Relaxed structures from a DFT study of Ni on Si's site at the C core of the Lomer edge dislocation in SiC (F-43m)

They can include metastable forms and reference structures, such as a clean host or a free molecule. Learned potentials proposed many of the starting structures, and made any amorphous part.

The defect in the dipole's cell (C280NiSi279, net moment 2 μB), relaxed in r2SCAN:
560
Lattice="15.3561 -15.482 -1.5404 15.3562 15.482 1.5401 0 0 12.3218" pbc="T T T"
Si 15.317 -13.818 0
C 16.971 -12.724 0
C 13.922 -12.648 0
Si 15.747 -9.397 0
Si 18.825 -9.446 -0.001
Si 12.737 -9.32 0
Si 9.729 -9.208 0
C 20.428 -8.36 -0.001
C 14.276 -8.265 0
C 17.313 -8.306 0
C 8.187 -8.195 0
C 11.27 -8.208 0
Si 6.649 -5.162 0
Si 9.725 -5.162 0
Si 12.733 -5.073 0
Si 15.729 -4.99 0
Si 18.816 -4.951 0
Si 21.951 -4.895 0.011
Si 25.136 -4.895 0.012
C 8.187 -4.177 0
C 5.179 -4.059 0
C 11.196 -4.059 0
C 14.162 -3.907 0
C 17.211 -3.862 0
C 20.333 -3.795 0.003
C 23.543 -3.767 -0.006
C 26.754 -3.795 0.003
Si 7.038 -1.04 0
Si 9.337 -1.04 0
Si 4.179 -0.678 0
Si 12.196 -0.678 0
Si 1.129 -0.582 0
Si 15.245 -0.582 0
Si 18.346 -0.511 0.001
Si 28.741 -0.511 0.001
Si 21.524 -0.35 0.008
Si 25.563 -0.35 0.008
C 15.074 -14.903 1.541
Si 14.076 -11.562 1.541
Si 17.123 -11.632 1.541
C 18.759 -10.563 1.54
C 15.666 -10.489 1.541
C 12.678 -10.374 1.541
Si 8.187 -7.184 1.54
Si 11.272 -7.187 1.54
Si 14.286 -7.197 1.54
Si 17.322 -7.195 1.54
Si 20.427 -7.215 1.54
Si 23.543 -7.219 1.54
C 6.641 -6.177 1.54
C 9.734 -6.177 1.54
C 12.777 -6.119 1.54
C 15.786 -6.083 1.54
C 18.864 -6.079 1.54
C 21.979 -6.056 1.54
Si 8.187 -3.175 1.54
Si 5.252 -3.017 1.54
Si 11.122 -3.017 1.54
Si 14.035 -2.822 1.54
Si 17.082 -2.759 1.54
Si 20.235 -2.66 1.54
Si 26.853 -2.66 1.54
Ni 23.544 -2.495 1.54
C 6.772 -2.049 1.54
C 9.602 -2.049 1.54
C 3.933 -1.759 1.541
C 12.441 -1.758 1.54
C 15.455 -1.67 1.54
C 18.532 -1.608 1.54
C 28.555 -1.608 1.54
C 21.644 -1.423 1.54
C 25.443 -1.423 1.54
Si 6.235 1.434 1.54
Si 10.14 1.434 1.54
Si 3.049 1.597 1.54
Si 13.325 1.597 1.54
Si 16.413 1.664 1.54
Si 19.43 1.765 1.54
Si 27.657 1.766 1.54
Si 22.255 2.086 1.54
Si 24.832 2.086 1.54
C 8.187 2.408 1.54
C 4.78 2.654 1.54
C 11.594 2.654 1.54
C 14.76 2.757 1.54
C 17.809 2.834 1.54
C 20.7 3.049 1.54
C 26.387 3.049 1.54
C 23.544 3.324 1.54
Si 6.62 5.941 1.54
Si 9.754 5.941 1.54
Si 12.906 6.035 1.54
Si 15.984 6.084 1.54
Si 18.994 6.162 1.54
Si 22.002 6.274 1.54
C 8.187 7.105 1.54
C 11.302 7.122 1.539
C 14.418 7.176 1.54
C 17.455 7.217 1.54
C 20.461 7.274 1.54
Si 18.997 10.409 1.54
Si 12.915 10.531 1.541
Si 16.002 10.492 1.54
C 14.52 11.62 1.541
C 17.569 11.575 1.54
Si 15.316 -13.819 3.081
C 16.97 -12.725 3.081
C 13.921 -12.648 3.083
Si 15.747 -9.397 3.081
Si 18.825 -9.446 3.081
Si 12.737 -9.32 3.081
Si 9.729 -9.208 3.081
C 20.428 -8.36 3.082
C 14.276 -8.265 3.081
C 17.313 -8.306 3.081
C 8.187 -8.195 3.081
C 11.27 -8.207 3.081
Si 6.649 -5.162 3.081
Si 9.725 -5.162 3.081
Si 12.733 -5.073 3.081
Si 15.729 -4.99 3.081
Si 18.816 -4.95 3.08
Si 21.951 -4.895 3.069
Si 25.136 -4.895 3.069
C 8.187 -4.177 3.081
C 5.179 -4.059 3.081
C 11.196 -4.059 3.081
C 14.162 -3.907 3.081
C 17.211 -3.862 3.08
C 20.333 -3.795 3.078
C 23.544 -3.767 3.086
C 26.754 -3.795 3.078
Si 7.038 -1.04 3.081
Si 9.337 -1.04 3.081
Si 4.179 -0.678 3.081
Si 12.196 -0.678 3.081
Si 1.129 -0.582 3.081
Si 15.245 -0.582 3.081
Si 18.346 -0.511 3.08
Si 28.741 -0.511 3.08
Si 21.524 -0.35 3.073
Si 25.563 -0.35 3.073
C 5.898 0.377 3.081
C 10.477 0.376 3.081
C 2.801 0.515 3.081
C 13.573 0.515 3.081
C 16.657 0.579 3.081
C 19.741 0.688 3.086
C 27.346 0.688 3.086
C 22.723 1.07 3.08
C 24.364 1.069 3.08
Si 8.187 3.574 3.081
Si 4.907 3.759 3.081
Si 11.468 3.759 3.081
Si 14.608 3.849 3.081
Si 17.655 3.92 3.081
Si 20.609 4.1 3.081
Si 26.478 4.1 3.081
Si 23.544 4.288 3.081
C 6.596 4.78 3.081
C 9.779 4.78 3.081
C 12.971 4.919 3.081
C 16.065 4.993 3.081
C 19.053 5.108 3.081
C 22.013 5.27 3.081
C 25.074 5.27 3.081
Si 11.304 8.267 3.081
Si 14.408 8.287 3.081
Si 17.445 8.285 3.081
Si 20.459 8.295 3.081
C 9.751 9.426 3.081
C 12.867 9.403 3.081
C 15.945 9.398 3.081
C 18.954 9.363 3.081
Si 14.648 12.723 3.081
Si 17.696 12.66 3.081
C 16.276 13.813 3.081
C 15.067 -14.906 4.621
Si 14.075 -11.562 4.622
Si 17.122 -11.633 4.622
C 18.759 -10.563 4.622
C 15.665 -10.489 4.622
C 12.677 -10.374 4.621
Si 8.187 -7.183 4.621
Si 11.272 -7.187 4.621
Si 14.286 -7.196 4.621
Si 17.323 -7.194 4.621
Si 20.429 -7.21 4.621
Si 23.543 -7.212 4.62
C 6.641 -6.176 4.621
C 9.734 -6.176 4.621
C 12.777 -6.118 4.621
C 15.786 -6.083 4.621
C 18.865 -6.077 4.621
C 21.984 -6.045 4.622
Si 8.187 -3.175 4.621
Si 5.25 -3.017 4.621
Si 11.124 -3.017 4.621
Si 14.04 -2.822 4.621
Si 17.095 -2.759 4.62
Si 20.256 -2.667 4.615
Si 26.831 -2.668 4.616
Si 23.544 -2.501 4.584
C 6.771 -2.049 4.621
C 9.603 -2.049 4.621
C 3.93 -1.759 4.621
C 12.445 -1.759 4.621
C 15.463 -1.67 4.62
C 18.558 -1.611 4.619
C 28.529 -1.611 4.619
C 21.767 -1.474 4.612
C 25.32 -1.474 4.612
Si 6.234 1.434 4.621
Si 10.14 1.434 4.621
Si 3.048 1.597 4.621
Si 13.326 1.597 4.621
Si 16.415 1.663 4.622
Si 19.431 1.765 4.623
Si 27.656 1.765 4.623
Si 22.254 2.086 4.619
Si 24.833 2.086 4.619
C 8.187 2.408 4.621
C 4.78 2.654 4.621
C 11.595 2.654 4.621
C 14.761 2.757 4.621
C 17.81 2.834 4.623
C 20.7 3.049 4.622
C 26.387 3.049 4.622
C 23.544 3.323 4.621
Si 6.62 5.941 4.622
Si 9.754 5.941 4.622
Si 12.906 6.035 4.622
Si 15.984 6.084 4.621
Si 18.994 6.162 4.621
Si 22.002 6.274 4.621
C 8.187 7.105 4.622
C 11.302 7.122 4.622
C 14.418 7.176 4.621
C 17.455 7.217 4.621
C 20.461 7.274 4.621
Si 18.997 10.409 4.621
Si 12.915 10.531 4.62
Si 16.002 10.492 4.621
C 14.52 11.62 4.62
C 17.569 11.575 4.621
C 23.543 -3.695 6.144
Si 15.313 -13.821 6.161
C 13.916 -12.652 6.161
C 16.968 -12.726 6.161
Si 15.747 -9.396 6.161
Si 18.826 -9.444 6.162
Si 12.737 -9.319 6.161
Si 9.729 -9.207 6.161
C 20.431 -8.356 6.162
C 14.276 -8.264 6.161
C 17.314 -8.305 6.161
C 8.187 -8.195 6.161
C 11.27 -8.207 6.161
Si 6.649 -5.162 6.161
Si 9.726 -5.162 6.161
Si 12.734 -5.072 6.161
Si 15.731 -4.989 6.161
Si 18.82 -4.949 6.16
Si 21.963 -4.88 6.155
Si 25.124 -4.88 6.155
C 8.187 -4.177 6.161
C 5.178 -4.059 6.161
C 11.197 -4.059 6.161
C 14.164 -3.907 6.161
C 17.215 -3.86 6.161
C 20.339 -3.79 6.159
C 26.748 -3.791 6.159
Si 7.037 -1.04 6.161
Si 9.337 -1.04 6.161
Si 4.176 -0.678 6.161
Si 12.198 -0.678 6.161
Si 1.125 -0.583 6.161
Si 15.25 -0.583 6.161
Si 18.355 -0.516 6.16
Si 28.732 -0.516 6.16
Si 21.549 -0.362 6.158
Si 25.538 -0.362 6.158
C 5.896 0.376 6.161
C 10.478 0.376 6.161
C 2.798 0.514 6.161
C 13.576 0.514 6.161
C 16.664 0.576 6.161
C 19.76 0.674 6.161
C 27.327 0.674 6.161
C 22.725 1.069 6.16
C 24.362 1.069 6.16
Si 8.187 3.575 6.162
Si 4.906 3.759 6.162
Si 11.468 3.759 6.162
Si 14.608 3.849 6.162
Si 17.656 3.919 6.162
Si 20.609 4.1 6.161
Si 26.478 4.1 6.161
Si 23.544 4.287 6.161
C 6.596 4.781 6.162
C 9.779 4.78 6.162
C 12.972 4.919 6.162
C 16.066 4.993 6.162
C 19.053 5.108 6.162
C 22.013 5.27 6.162
C 25.074 5.27 6.161
Si 11.302 8.272 6.161
Si 14.408 8.288 6.161
Si 17.445 8.285 6.161
Si 20.459 8.295 6.161
C 9.747 9.436 6.163
C 12.866 9.405 6.161
C 15.944 9.399 6.161
C 18.954 9.363 6.161
Si 14.635 12.723 6.16
Si 17.691 12.66 6.161
C 16.267 13.812 6.161
C 15.067 -14.906 7.702
Si 14.075 -11.562 7.7
Si 17.123 -11.633 7.701
C 18.759 -10.562 7.701
C 15.665 -10.489 7.701
C 12.677 -10.374 7.701
Si 8.187 -7.183 7.701
Si 11.272 -7.187 7.701
Si 14.287 -7.196 7.701
Si 17.325 -7.193 7.701
Si 20.434 -7.204 7.701
Si 23.543 -7.207 7.701
C 6.64 -6.176 7.701
C 9.734 -6.176 7.701
C 12.778 -6.118 7.701
C 15.788 -6.082 7.701
C 18.867 -6.075 7.701
C 21.989 -6.034 7.701
Si 8.187 -3.175 7.701
Si 5.25 -3.017 7.701
Si 11.124 -3.017 7.701
Si 14.041 -2.822 7.701
Si 17.097 -2.759 7.701
Si 20.256 -2.667 7.701
Si 26.831 -2.667 7.701
Si 23.543 -2.522 7.701
C 6.771 -2.049 7.701
C 9.603 -2.049 7.701
C 3.929 -1.759 7.701
C 12.445 -1.759 7.701
C 15.465 -1.671 7.701
C 18.56 -1.612 7.701
C 28.527 -1.612 7.701
C 21.772 -1.479 7.701
C 25.315 -1.479 7.701
Si 6.233 1.434 7.701
Si 10.141 1.434 7.702
Si 3.046 1.596 7.702
Si 13.328 1.596 7.701
Si 16.418 1.661 7.701
Si 19.439 1.758 7.701
Si 27.649 1.758 7.701
Si 22.255 2.085 7.701
Si 24.833 2.085 7.701
C 8.187 2.407 7.702
C 4.779 2.654 7.701
C 11.595 2.654 7.702
C 14.763 2.756 7.702
C 17.815 2.83 7.701
C 20.701 3.048 7.701
C 26.386 3.048 7.701
C 23.544 3.322 7.701
Si 6.621 5.943 7.702
Si 9.753 5.943 7.702
Si 12.905 6.037 7.702
Si 15.983 6.085 7.702
Si 18.994 6.163 7.701
Si 22.002 6.275 7.701
C 8.187 7.109 7.702
C 11.3 7.126 7.703
C 14.417 7.177 7.702
C 17.454 7.217 7.702
C 20.461 7.275 7.701
Si 18.996 10.41 7.701
Si 12.911 10.533 7.7
Si 15.999 10.493 7.701
C 14.516 11.621 7.701
C 17.567 11.575 7.701
Si 15.316 -13.819 9.241
C 16.97 -12.725 9.241
C 13.921 -12.648 9.239
Si 15.747 -9.397 9.241
Si 18.826 -9.445 9.241
Si 12.737 -9.32 9.241
Si 9.729 -9.208 9.241
C 20.431 -8.356 9.24
C 14.276 -8.265 9.241
C 17.313 -8.305 9.241
C 8.187 -8.195 9.241
C 11.27 -8.207 9.241
Si 6.649 -5.162 9.242
Si 9.726 -5.162 9.242
Si 12.734 -5.072 9.242
Si 15.731 -4.989 9.242
Si 18.82 -4.949 9.242
Si 21.963 -4.88 9.247
Si 25.124 -4.88 9.247
C 8.187 -4.177 9.242
C 5.178 -4.059 9.242
C 11.197 -4.059 9.242
C 14.164 -3.907 9.242
C 17.215 -3.861 9.242
C 20.339 -3.791 9.243
C 26.748 -3.791 9.243
Si 7.037 -1.04 9.242
Si 9.337 -1.04 9.242
Si 4.176 -0.678 9.242
Si 12.198 -0.678 9.242
Si 1.124 -0.584 9.242
Si 15.25 -0.584 9.242
Si 18.355 -0.516 9.242
Si 28.732 -0.516 9.242
Si 21.549 -0.362 9.244
Si 25.538 -0.362 9.244
C 5.896 0.376 9.242
C 10.478 0.376 9.242
C 2.798 0.514 9.242
C 13.576 0.514 9.242
C 16.664 0.576 9.242
C 19.76 0.674 9.242
C 27.327 0.674 9.242
C 22.725 1.069 9.242
C 24.362 1.069 9.242
Si 8.187 3.575 9.241
Si 4.906 3.759 9.241
Si 11.468 3.759 9.241
Si 14.608 3.849 9.241
Si 17.656 3.919 9.24
Si 20.609 4.1 9.241
Si 26.478 4.1 9.241
Si 23.544 4.287 9.241
C 6.596 4.781 9.242
C 9.778 4.781 9.242
C 12.971 4.919 9.241
C 16.066 4.993 9.241
C 19.053 5.108 9.241
C 22.013 5.27 9.241
C 25.074 5.27 9.241
Si 11.297 8.278 9.242
Si 14.406 8.289 9.241
Si 17.444 8.286 9.241
Si 20.459 8.295 9.241
C 9.741 9.448 9.242
C 12.863 9.407 9.242
C 15.943 9.399 9.241
C 18.953 9.364 9.242
Si 14.634 12.723 9.242
Si 17.69 12.66 9.241
C 16.266 13.811 9.241
C 23.543 -3.695 9.258
C 15.074 -14.903 10.781
Si 14.076 -11.562 10.781
Si 17.123 -11.632 10.781
C 18.759 -10.563 10.781
C 15.666 -10.489 10.781
C 12.678 -10.374 10.781
Si 8.187 -7.184 10.782
Si 11.272 -7.187 10.782
Si 14.286 -7.197 10.781
Si 17.323 -7.194 10.781
Si 20.429 -7.21 10.782
Si 23.543 -7.212 10.783
C 6.641 -6.177 10.782
C 9.734 -6.177 10.782
C 12.777 -6.119 10.782
C 15.786 -6.083 10.781
C 18.865 -6.077 10.782
C 21.983 -6.046 10.78
Si 8.187 -3.175 10.782
Si 5.251 -3.017 10.782
Si 11.124 -3.017 10.782
Si 14.04 -2.822 10.782
Si 17.095 -2.759 10.783
Si 20.256 -2.668 10.787
Si 26.831 -2.668 10.787
Si 23.543 -2.501 10.818
C 6.771 -2.049 10.782
C 9.603 -2.049 10.782
C 3.93 -1.759 10.782
C 12.445 -1.759 10.782
C 15.463 -1.671 10.782
C 18.558 -1.611 10.784
C 28.529 -1.611 10.784
C 21.767 -1.474 10.79
C 25.32 -1.474 10.79
Si 6.234 1.434 10.782
Si 10.14 1.434 10.782
Si 3.048 1.597 10.781
Si 13.326 1.597 10.781
Si 16.415 1.663 10.781
Si 19.431 1.765 10.779
Si 27.656 1.765 10.779
Si 22.254 2.086 10.783
Si 24.833 2.086 10.783
C 8.187 2.407 10.781
C 4.78 2.654 10.781
C 11.595 2.654 10.781
C 14.761 2.757 10.781
C 17.81 2.834 10.779
C 20.7 3.049 10.781
C 26.387 3.049 10.781
C 23.544 3.323 10.781
Si 6.621 5.943 10.781
Si 9.753 5.943 10.781
Si 12.905 6.037 10.781
Si 15.983 6.085 10.781
Si 18.994 6.162 10.781
Si 22.002 6.274 10.781
C 8.187 7.109 10.781
C 11.3 7.126 10.78
C 14.417 7.177 10.781
C 17.454 7.217 10.781
C 20.46 7.275 10.781
Si 18.996 10.41 10.782
Si 12.911 10.533 10.783
Si 15.999 10.493 10.782
C 14.516 11.621 10.782
C 17.567 11.575 10.782
C 5.898 0.376 12.322
C 10.477 0.376 12.322
C 2.801 0.515 12.322
C 13.573 0.515 12.322
C 16.657 0.579 12.322
C 19.741 0.688 12.316
C 27.346 0.688 12.316
C 22.723 1.07 12.322
C 24.364 1.069 12.322
Si 8.187 3.575 12.321
Si 4.907 3.76 12.321
Si 11.468 3.759 12.322
Si 14.607 3.849 12.321
Si 17.655 3.92 12.321
Si 20.608 4.1 12.322
Si 26.479 4.1 12.322
Si 23.544 4.288 12.322
C 6.596 4.781 12.321
C 9.778 4.781 12.321
C 12.971 4.919 12.321
C 16.065 4.993 12.321
C 19.053 5.108 12.322
C 22.013 5.27 12.322
C 25.074 5.27 12.321
Si 11.302 8.272 12.322
Si 14.408 8.288 12.322
Si 17.445 8.285 12.322
Si 20.459 8.295 12.322
C 9.747 9.436 12.32
C 12.866 9.405 12.322
C 15.944 9.399 12.322
C 18.954 9.363 12.322
Si 14.635 12.723 12.323
Si 17.691 12.66 12.322
C 16.267 13.812 12.322
